{"formula": "C₂Mn₂Y", "sg": "I4/mmm", "case": "spins ferromagnetic", "xc": "DFT-PBEsol", "ΔH_f [eV atom⁻¹]": -0.3}
{"formula": "BaBi₂S₆", "sg": "P-31m", "xc": "DFT-r2SCAN", "ΔH_f [eV atom⁻¹]": -0.4}
{"formula": "IO₆ScSi", "sg": "P312", "xc": "DFT-PBEsol", "remark": "doubtful: two programs disagree under PBEsol", "ΔH_f [eV atom⁻¹]": -1.7}
{"formula": "FeMn₇", "sg": "Fm-3m", "xc": "DFT-PBEsol", "ΔH_f [eV atom⁻¹]": 0.0}
{"formula": "As₄Au₂Sr₃Zn₂", "sg": "P-3m1", "xc": "DFT-r2SCAN", "ΔH_f [eV atom⁻¹]": -0.9}
{"formula": "AlIn₃PSb₃", "sg": "P3m1", "xc": "r2SCAN+D3(BJ)", "remark": "doubtful: it includes the strain energy of another functional's geometry", "ΔH_f [eV atom⁻¹]": -0.2}
{"formula": "Ge₂O₆SrZn", "sg": "R-3", "xc": "WC", "ΔH_f [eV atom⁻¹]": -2.0}
{"formula": "Ni2Ge3Si", "sg": "Aem2", "xc": "MS-B86bl", "remark": "doubtful: it includes the strain energy of another functional's geometry", "ΔH_f [eV atom⁻¹]": -0.2}
{"formula": "O₄₇Ti₁₇", "sg": "P2/m", "xc": "MS-B86bl", "remark": "doubtful: it includes the strain energy of another functional's geometry", "ΔH_f [eV atom⁻¹]": -1.9}
{"formula": "C₂GaSnV₄", "sg": "P-6m2", "xc": "DFT-PBEsol", "ΔH_f [eV atom⁻¹]": -0.5}
{"formula": "CaCu₂MgP₂", "sg": "P-3m1", "xc": "DFT-PBEsol", "ΔH_f [eV atom⁻¹]": -0.7}
{"formula": "Fe4Ir2GaGe", "sg": "P-4m2", "xc": "DFT-PBEsol", "ΔH_f [eV atom⁻¹]": -0.2}
{"formula": "PdSc₂Zn", "sg": "Fm-3m", "xc": "DFT-PBEsol", "ΔH_f [eV atom⁻¹]": -0.6}
{"formula": "Ge₂Y", "sg": "P6/mmm", "xc": "SCAN", "ΔH_f [eV atom⁻¹]": -0.6}
{"formula": "Cu2ZnGeSe4", "sg": "Pmn21", "xc": "PET-OMAD-S (machine-learned potential)", "ΔH_f [eV atom⁻¹]": -0.3}
{"formula": "BaCuIO₆", "sg": "P-31c", "xc": "SevenNet-l3i5 (machine-learned potential)", "ΔH_f [eV atom⁻¹]": -1.1}